r2SCAN molecular dynamics gives a primary knock-on oxygen atom in aluminium oxide (corundum-type, single 56.3 eV recoil event in a cell of 190 atoms at 0 K, primary knock-on atom bonded to 4 Al, launched ~3° off [10-10] and 39° off the vector to a bonded neighbour, aimed to miss the O atom 2.9 Å ahead by 0.2 Å) a kinetic energy of the struck atom (at 28.26 fs) of 2.18 eV, a kinetic energy of the struck atom (at 42.84 fs) of 0.09 eV, a kinetic energy of the struck atom (at 61.87 fs) of 0.55 eV, a kinetic energy of the struck atom (at 93.29 fs) of 0.18 eV, a kinetic energy of the struck atom (at 139.65 fs) of 0.74 eV and a kinetic energy of the struck atom (at 209.91 fs) of 0.19 eV.

r2SCAN molecular dynamics predicts that a recoiling N atom in AlN (P63mc) (wurtzite structure, bonded to 4 Al, 192-atom cell at 0 K, kicked about 3° off the line of one of its bonds, towards that neighbour, 3° from pointing at a bonded neighbour, 71° from the c axis, on a line that passes 0.1 Å from the Al atom 1.9 Å ahead, one trajectory after a recoil of 39.1 eV) has a kinetic energy of the struck atom (at 2.42 fs) of 31.97 eV, a kinetic energy of the struck atom (at 3.41 fs) of 21.37 eV, a kinetic energy of the struck atom (at 5.69 fs) of 0.34 eV, a kinetic energy of the struck atom (at 7.99 fs) of 5.19 eV, a kinetic energy of the struck atom (at 12.07 fs) of 8.37 eV and a kinetic energy of the struck atom (at 17.24 fs) of 8.43 eV.

r2SCAN molecular dynamics gives a primary knock-on silicon atom in silicon nitride (β-Si₃N₄ crystal structure, CN = 4 (N), 182-atom box at 0 K, [-0.9 -0.1 1 -0.09] recoil, 56° from a direct hit on a bonded neighbour, N atom 3.0 Å downrange at a lateral offset of 1.3 Å, single run with E_PKA = 81 eV) a kinetic energy of the struck atom (at 37.07 fs) of 6.07 eV and a kinetic energy of the struck atom (at 55.72 fs) of 2.19 eV.

r2SCAN molecular dynamics gives a recoiling Ge atom in SiGe (F-43m) (bonded to 4 Si, 144-atom cell at 0 K, kicked about 3° off [111], 68° from pointing at a bonded neighbour, on a line that passes 2.1 Å from the Si atom 4.1 Å ahead, one trajectory after a recoil of 13.1 eV) a kinetic energy of the struck atom (at 60.86 fs) of 3.71 eV, a kinetic energy of the struck atom (at 89.85 fs) of 2.00 eV, a kinetic energy of the struck atom (at 134.48 fs) of 1.82 eV, a kinetic energy of the struck atom (at 199.07 fs) of 0.01 eV, a kinetic energy of the struck atom (at 298.43 fs) of 0.00 eV and a kinetic energy of the struck atom (at 442.51 fs) of 0.01 eV.

r2SCAN molecular dynamics predicts that a primary knock-on silicon atom in silicon (Fd-3m, no. 227) (E_PKA = 22.6 eV, single run, coordination 4 Si, 144-atom box, 0 K, recoil angle ≈3° to [-3-1-1] and 57° to a PKA-to-neighbor bond vector, impact parameter b = 0.2 Å for Si 4.5 Å ahead) has a kinetic energy of the struck atom (at 3.63 fs) of 21.43 eV, a kinetic energy of the struck atom (at 5.5 fs) of 20.25 eV, a kinetic energy of the struck atom (at 7.42 fs) of 19.00 eV, a kinetic energy of the struck atom (at 11.45 fs) of 17.10 eV, a kinetic energy of the struck atom (at 16.72 fs) of 15.84 eV and a kinetic energy of the struck atom (at 24.66 fs) of 10.78 eV.

r2SCAN molecular dynamics gives a primary knock-on oxygen atom in silicon dioxide (α-quartz lattice, CN = 2 (Si), N_atoms = 180, T = 0 K, angle of recoil to [11-20] ≈ 3°, to an outward bond vector = 22°, impact parameter b = 0.3 Å for O at 4.9 Å along the recoil direction, E_PKA = 39.1 eV, single run) a kinetic energy of the struck atom (at 314.23 fs) of 0.10 eV and a kinetic energy of the struck atom (at 468.65 fs) of 0.16 eV.

r2SCAN molecular dynamics gives a primary knock-on magnesium atom in magnesia (Fm-3m, no. 225) (PKA coordinated by 6 O, 184-atom supercell, 0 K, recoil direction [0.39 -0.47 -1], 32° from the direction to a bonded neighbor, impact parameter 1.1 Å with the O atom 1.8 Å ahead, single trajectory, PKA energy 61.6 eV) a kinetic energy of the struck atom (at 33.99 fs) of 1.29 eV, a kinetic energy of the struck atom (at 50.71 fs) of 0.59 eV, a kinetic energy of the struck atom (at 78.89 fs) of 0.70 eV, a kinetic energy of the struck atom (at 114.62 fs) of 0.19 eV, a kinetic energy of the struck atom (at 173.06 fs) of 0.27 eV and a kinetic energy of the struck atom (at 256.71 fs) of 0.75 eV.

r2SCAN molecular dynamics gives a primary knock-on carbon atom in silicon carbide (P6₃mc, no. 186) (one simulation of a 22.6 eV primary knock-on atom with 4 bonds to Si on one of the crystallographically distinct 4H sites, supercell of 192 atoms at 0 K, launched in the [-0.03 -0.97 1 0.8] direction, 57° from head-on to a bonded atom, along a line missing the silicon atom 4.1 Å ahead by 1.6 Å) a kinetic energy of the struck atom (at 272.11 fs) of 0.08 eV and a kinetic energy of the struck atom (at 407.2 fs) of 0.09 eV.

r2SCAN molecular dynamics gives a primary knock-on oxygen atom in hafnium dioxide (monoclinic baddeleyite structure, axes a < b < c, β = 99°, bonded to 3 Hf, 192-atom cell at 0 K, kicked along [0.79 -1 0.68], 33° from pointing at a bonded neighbour, on a line that passes 1.0 Å from the O atom 2.6 Å ahead, one trajectory after a recoil of 29.7 eV) a kinetic energy of the struck atom (at 314.62 fs) of 0.09 eV and a kinetic energy of the struck atom (at 468.37 fs) of 0.04 eV.